Calculated properties

| formula | space group | case | functional | mean outward relaxation of the nearest neighbours around the defect [Å] | max. displacement of host atoms [Å] |
|---|---|---|---|---|---|
| WMoS2Te2 | P3m1 | neutral Mo vacancy, 24-atom cell | PBE+D3(BJ) | -0.065 | 0.151 |